optPBE-vdW gives rhombohedral ZnHgSSe (#160) a formation energy of -0.43 eV atom⁻¹.
r2SCAN-L predicts that orthorhombic Ni2Pt3RuW2 (#69) (remark: doubtful: it includes the strain energy of another functional's geometry) has a formation energy of -0.01 eV atom⁻¹.
HSE gives rhombohedral ZrCaP2 (#166) (remark: doubtful: it includes the strain energy of another functional's geometry) a formation energy of -1.42 eV atom⁻¹.
PBEsol+D3(BJ) gives rhombohedral ordered Cs0.5K0.5F (#166) a formation energy of -2.98 eV atom⁻¹.
GGA-PBEsol gives trigonal Zn3CdMg2Te6 (#156) a formation energy of -0.37 eV atom⁻¹.
GGA-PBEsol gives cubic IrRbLiKH6 (#216) a formation energy of -0.30 eV atom⁻¹.
vdW-DF-cx gives monoclinic AlGa3AsSb3 (#8) (remark: doubtful: it includes the strain energy of another functional's geometry) a formation energy of -0.17 eV atom⁻¹.
SevenNet-l3i5 (machine-learned potential) predicts that rhombohedral NKN (#160) has a formation energy of -2.42 eV atom⁻¹.